First-principles data

Compound	Symmetry	System	Method	Remark	Result
orthorhombic BaI2	Pnma	(010) surface, 10.9 Å film	HSE06@PBE	-	calculated VBM–CBM gap 5.08 eV
Ge$_{2}$AsP	-	Si-on-As substitution (Si$_{\mathrm{As}}$) (site 3 of 3) in a sheet, 11.1% Si substitution	PBE+D3(BJ)	-	calculated width of the largest electronic gap close to E$_{F}$ 0.932 eV; calculated HOMO-LUMO energy gap ΔE$_{HL}$ 0.456 eV
Pt2Sn3	P63/mmc	(0001) surface, 19.5 Å film	LDA	-	calculated VBM–CBM gap 0.00 eV
CuPt-ordered In$_{2}$PAs	-	neutral As vacancy (V$_{\mathrm{As}}$), 28-atom simulation cell, with respect to the elemental phases	PBE	-	defect formation enthalpy ΔH$_{f}$ 2.34 eV
rock-salt ThN	-	Br-on-N substitution (Br$_{\mathrm{N}}$), substitution level 1/16	r²SCAN	-	cell parameter a 5.218 Å; mean dopant-site bond length (CN = 6) 2.807 Å; relative variation of the volume per atom 2.853 %
Hf3S4Se2	-	neutral S-on-Se antisite (site 1 of 2) in a sheet, 27-atom cell, from the pure elements	MS2	doubtful: it includes the strain energy of another functional's geometry	defect formation enthalpy ΔH$_{f}$ -0.45 eV
Cd5STe4	Cm	Bi substituting for Te (site 1 of 4), 1 in 12	PBE	-	substitution energy E$_{sub}$ 1.84 eV
rhombohedral AlB$_{3}$P$_{2}$As$_{2}$	R3m, no. 160	neutral Al-on-As antisite defect (Al$_{\mathrm{As}}$) (4-fold site), 32-atom simulation cell, with respect to the elemental phases	PET-OMat-S (machine-learned potential)	-	defect formation enthalpy ΔH$_{f}$ 1.84 eV